First-principles data

According to r²SCAN, tetragonal Ni₁₅FeV₄ (P4/mmm, #123) has an intraband plasma frequency of 2.62 eV, a Fermi-surface rms average of v_F of 1.85 ×10⁵ m/s, a resistivity–mean free path product (ρλ) of 17.4 ×10⁻¹⁶ Ω m², a lowest Drude plasma frequency of 1.80 eV, a largest intraband plasma frequency of 2.95 eV and a ρλ along the most favorable axis of 13.1 ×10⁻¹⁶ Ω m².
According to r²SCAN, rhombohedral Pd₂RhSc₄ (R3̄m, #166) has an intraband plasma frequency of 3.54 eV, a Fermi-surface rms average of v_F of 4.70 ×10⁵ m/s, a resistivity–mean free path product (ρλ) of 19.1 ×10⁻¹⁶ Ω m², a lowest Drude plasma frequency of 3.31 eV, a largest intraband plasma frequency of 3.65 eV and a ρλ along the most favorable axis of 18.0 ×10⁻¹⁶ Ω m².
At the r²SCAN level, monoclinic Ir₂CoY₈ (C2/m, #12) shows an intraband plasma frequency of 2.04 eV, a Fermi-surface rms average of v_F of 2.33 ×10⁵ m/s, a resistivity–mean free path product (ρλ) of 29.7 ×10⁻¹⁶ Ω m², a lowest Drude plasma frequency of 1.56 eV, a largest intraband plasma frequency of 2.67 eV and a ρλ along the most favorable axis of 18.8 ×10⁻¹⁶ Ω m².
At the r²SCAN level, Sc4GaGeN (Cmcm) shows an intraband plasma frequency of 1.25 eV, a Fermi-surface rms average of v_F of 3.34 ×10⁵ m/s, a resistivity–mean free path product (ρλ) of 115 ×10⁻¹⁶ Ω m², a lowest Drude plasma frequency of 1.02 eV, a largest intraband plasma frequency of 1.61 eV and a ρλ along the most favorable axis of 75.9 ×10⁻¹⁶ Ω m².
At the r²SCAN level, Y4Ir (I4/m) shows an intraband plasma frequency of 2.09 eV, a Fermi-surface rms average of v_F of 2.30 ×10⁵ m/s, a resistivity–mean free path product (ρλ) of 30.6 ×10⁻¹⁶ Ω m², a lowest Drude plasma frequency of 1.58 eV, a largest intraband plasma frequency of 2.85 eV and a ρλ along the most favorable axis of 19.1 ×10⁻¹⁶ Ω m².
According to r²SCAN, LaHfNi2Al4 (Amm2) has an intraband plasma frequency of 3.05 eV, a Fermi-surface rms average of v_F of 3.84 ×10⁵ m/s, a resistivity–mean free path product (ρλ) of 22.4 ×10⁻¹⁶ Ω m², a lowest Drude plasma frequency of 2.01 eV, a largest intraband plasma frequency of 3.49 eV and a ρλ along the most favorable axis of 18.0 ×10⁻¹⁶ Ω m².
According to r²SCAN, orthorhombic Zn₆Mg₆Ca (Immm, #71) has an intraband plasma frequency of 5.64 eV, a Fermi-surface rms average of v_F of 8.37 ×10⁵ m/s, a resistivity–mean free path product (ρλ) of 13.9 ×10⁻¹⁶ Ω m², a lowest Drude plasma frequency of 5.39 eV, a largest intraband plasma frequency of 6.05 eV and a ρλ along the most favorable axis of 13.0 ×10⁻¹⁶ Ω m².
According to r²SCAN, Sc6PTe5 (C2/m) has an intraband plasma frequency of 1.80 eV, a Fermi-surface rms average of v_F of 2.36 ×10⁵ m/s, a resistivity–mean free path product (ρλ) of 38.7 ×10⁻¹⁶ Ω m², a lowest Drude plasma frequency of 1.65 eV, a largest intraband plasma frequency of 1.96 eV and a ρλ along the most favorable axis of 32.6 ×10⁻¹⁶ Ω m².
According to r²SCAN+rVV10, orthorhombic Pt₂Rb₄AsP (Amm2, #38) has an intraband plasma frequency of 1.76 eV, a Fermi-surface rms average of v_F of 4.28 ×10⁵ m/s, a resistivity–mean free path product (ρλ) of 75.0 ×10⁻¹⁶ Ω m², a lowest Drude plasma frequency of 0.20 eV, a largest intraband plasma frequency of 2.98 eV and a ρλ along the most favorable axis of 26.3 ×10⁻¹⁶ Ω m².
At the r²SCAN level, tetragonal Sn₃RuSr (I4mm, #107) shows an intraband plasma frequency of 3.63 eV, a Fermi-surface rms average of v_F of 4.04 ×10⁵ m/s, a resistivity–mean free path product (ρλ) of 16.7 ×10⁻¹⁶ Ω m², a lowest Drude plasma frequency of 3.53 eV, a largest intraband plasma frequency of 3.83 eV and a ρλ along the most favorable axis of 16.2 ×10⁻¹⁶ Ω m².
At the r²SCAN+rVV10 level, monoclinic In₃La₂CaTe₆ (C2/m, #12) shows an intraband plasma frequency of 1.73 eV, a Fermi-surface rms average of v_F of 3.07 ×10⁵ m/s, a resistivity–mean free path product (ρλ) of 54.2 ×10⁻¹⁶ Ω m², a lowest Drude plasma frequency of 1.52 eV, a largest intraband plasma frequency of 1.85 eV and a ρλ along the most favorable axis of 47.5 ×10⁻¹⁶ Ω m².
According to r²SCAN, hexagonal Sn₅NiY₃ (P6̄2m, #189) has an intraband plasma frequency of 3.84 eV, a Fermi-surface rms average of v_F of 4.67 ×10⁵ m/s, a resistivity–mean free path product (ρλ) of 17.1 ×10⁻¹⁶ Ω m², a lowest Drude plasma frequency of 3.07 eV, a largest intraband plasma frequency of 4.17 eV and a ρλ along the most favorable axis of 14.7 ×10⁻¹⁶ Ω m².
At the r²SCAN+rVV10 level, monoclinic MnNiSe₄ (P2/m, #10) shows an intraband plasma frequency of 3.09 eV, a Fermi-surface rms average of v_F of 4.94 ×10⁵ m/s, a resistivity–mean free path product (ρλ) of 27.0 ×10⁻¹⁶ Ω m², a lowest Drude plasma frequency of 3.04 eV, a largest intraband plasma frequency of 3.15 eV and a ρλ along the most favorable axis of 26.3 ×10⁻¹⁶ Ω m².
At the r²SCAN level, trigonal Zr₂BiBa₃O₉ (P3̄m1, #164) shows an intraband plasma frequency of 0.25 eV, a Fermi-surface rms average of v_F of 1.54 ×10⁵ m/s, a lowest Drude plasma frequency of 0.24 eV, a largest intraband plasma frequency of 0.26 eV and a spin polarisation of the current of -17 %.
According to r²SCAN, monoclinic AgRhBa₂ (P2₁/m, #11) has an intraband plasma frequency of 1.78 eV, a Fermi-surface rms average of v_F of 4.58 ×10⁵ m/s, a resistivity–mean free path product (ρλ) of 74.3 ×10⁻¹⁶ Ω m², a lowest Drude plasma frequency of 1.41 eV, a largest intraband plasma frequency of 2.30 eV and a ρλ along the most favorable axis of 46.8 ×10⁻¹⁶ Ω m².
According to r²SCAN+rVV10, monoclinic IrLa₄AsTe₂ (P2/m, #10) has an intraband plasma frequency of 1.97 eV, a Fermi-surface rms average of v_F of 2.89 ×10⁵ m/s, a resistivity–mean free path product (ρλ) of 38.9 ×10⁻¹⁶ Ω m², a lowest Drude plasma frequency of 1.51 eV, a largest intraband plasma frequency of 2.34 eV and a ρλ along the most favorable axis of 28.0 ×10⁻¹⁶ Ω m².
At the r²SCAN level, orthorhombic Zn₂Pd₃Si (Cmmm, #65) shows an intraband plasma frequency of 6.60 eV, a Fermi-surface rms average of v_F of 8.21 ×10⁵ m/s, a resistivity–mean free path product (ρλ) of 9.57 ×10⁻¹⁶ Ω m², a lowest Drude plasma frequency of 6.24 eV, a largest intraband plasma frequency of 6.97 eV and a ρλ along the most favorable axis of 9.06 ×10⁻¹⁶ Ω m².
At the r²SCAN level, tetragonal Ga₂MnMg (P4/mmm, #123) shows an intraband plasma frequency of 5.52 eV, a Fermi-surface rms average of v_F of 8.46 ×10⁵ m/s, a resistivity–mean free path product (ρλ) of 14.5 ×10⁻¹⁶ Ω m², a lowest Drude plasma frequency of 5.42 eV, a largest intraband plasma frequency of 5.73 eV and a ρλ along the most favorable axis of 13.9 ×10⁻¹⁶ Ω m².
According to r²SCAN, cubic In₃HgIr (Pm3̄m, #221) has an intraband plasma frequency of 2.80 eV, a Fermi-surface rms average of v_F of 5.84 ×10⁵ m/s and a resistivity–mean free path product (ρλ) of 43.8 ×10⁻¹⁶ Ω m².
According to r²SCAN, cubic IrNiP (F4̄3m, #216) has an intraband plasma frequency of 6.05 eV, a Fermi-surface rms average of v_F of 6.07 ×10⁵ m/s and a resistivity–mean free path product (ρλ) of 9.42 ×10⁻¹⁶ Ω m².
At the r²SCAN level, Sr2MgIr2 (Immm) shows an intraband plasma frequency of 3.73 eV, a Fermi-surface rms average of v_F of 4.91 ×10⁵ m/s, a resistivity–mean free path product (ρλ) of 19.0 ×10⁻¹⁶ Ω m², a lowest Drude plasma frequency of 2.67 eV, a largest intraband plasma frequency of 4.99 eV and a ρλ along the most favorable axis of 11.5 ×10⁻¹⁶ Ω m².
At the r²SCAN+rVV10 level, orthorhombic Y₅SbSe₄ (Immm, #71) shows an intraband plasma frequency of 5.11 eV, a Fermi-surface rms average of v_F of 7.35 ×10⁵ m/s, a resistivity–mean free path product (ρλ) of 14.6 ×10⁻¹⁶ Ω m², a lowest Drude plasma frequency of 4.43 eV, a largest intraband plasma frequency of 5.66 eV and a ρλ along the most favorable axis of 12.4 ×10⁻¹⁶ Ω m².
At the r²SCAN level, hexagonal Fe₃Ti₂Si (P6₃/mmc, #194) shows an intraband plasma frequency of 2.57 eV, a Fermi-surface rms average of v_F of 3.00 ×10⁵ m/s, a resistivity–mean free path product (ρλ) of 24.5 ×10⁻¹⁶ Ω m², a lowest Drude plasma frequency of 2.09 eV, a largest intraband plasma frequency of 3.32 eV and a ρλ along the most favorable axis of 16.8 ×10⁻¹⁶ Ω m².
According to r²SCAN, L12 AlHf₃ has an intraband plasma frequency of 3.72 eV, a Fermi-surface rms average of v_F of 3.68 ×10⁵ m/s and a resistivity–mean free path product (ρλ) of 13.8 ×10⁻¹⁶ Ω m².